First-principles data

| Crystal | Space group | System | Functional | Mean atomic volume [Å³ per atom] |
|---|---|---|---|---|
| Cu5NiSn2 | Amm2 | -2% biaxial strain in the (010) plane | r²SCAN | 13.6 |
| Ti8CN3 | P2/m | at 6 GPa | PET-OMat-S (machine-learned potential) | 12.3 |